DFT results

DFT-LDA predicts that MgMoO4 [I41/amd] has a mean electron mass of 1.50 electron masses.

DFT-LDA predicts that NaBa3BiO6 [R-3c] (+1% uniaxial strain along [1-100]) has a mean electron mass of 0.50 electron masses.

AM05 predicts that Y3InGa2N6 [P3m1] has a mean electron mass of 0.20 electron masses.

rev-vdW-DF2 gives ordered W0.5Mo0.5Se0.25Te1.75 [Pm] (remark: doubtful) a mean electron mass of 0.51 electron masses.